r²SCAN+rVV10 gives Au(001) on a Ti-ended TiB2(0001) (aluminium diboride structure) substrate an ideal work of separation of 4.32 J/m^2, a W_adh (upper limit 2 × metal surface energy) of 2.79 J/m^2, a wetting angle θ of 0 deg and an interfacial separation of 2.12 Å.
r²SCAN+rVV10 predicts that MoSe2(0001) (P63/mmc) covered by As2Te3(100) (C2/m) has an ideal work of separation of 0.21 J/m^2, a shortest nearest-neighbor distance across the interface of 3.47 Å and an interfacial dipole of -0.13 eV.
r²SCAN+rVV10 predicts that NdSF(001) (P4/nmm) covered by LaZn(100) (Pm-3m) (remark: this method failed a lab check: work of separation) has an ideal work of separation of 1.36 J/m^2.
r²SCAN+rVV10 gives La2Pd2O5(100) (P42/m) covered by MoSe2(0001) (P63/mmc) an ideal work of separation of 0.45 J/m^2, a shortest nearest-neighbor distance across the interface of 2.89 Å and an interfacial dipole of 0.32 eV.
r²SCAN+rVV10 predicts that Al(111) on a MoSi2(110) (molybdenum disilicide structure) substrate has an ideal work of separation of 2.70 J/m^2, a W_adh (upper limit 2 × metal surface energy) of 2.06 J/m^2, a wetting angle θ of 0 deg and an interfacial separation of 2.23 Å.
r²SCAN+rVV10 predicts that Gd2Sn2O7(110) (Fd-3m) covered by TiO2(101) (I41/amd) has an ideal work of separation of 1.20 J/m^2, a shortest nearest-neighbor distance across the interface of 1.93 Å and an interfacial dipole of 1.36 eV.
r²SCAN+rVV10 gives Pm-3m MgAg(111) on P6/mmm YSi2(11-20) an ideal work of separation of 1.56 J/m^2, a shortest nearest-neighbor distance across the interface of 2.48 Å and a Φ(MgAg) − Φ(YSi2) of 0.11 eV.
r²SCAN+rVV10 gives Cd(0001) on a TiO2-ended SrTiO3(001) (cubic perovskite structure) substrate (remark: this method failed a lab check: a work of adhesion's change between two substrates) an ideal work of separation of 0.68 J/m^2, a W_adh (upper limit 2 × metal surface energy) of 0.68 J/m^2 and a wetting angle θ of 62 deg.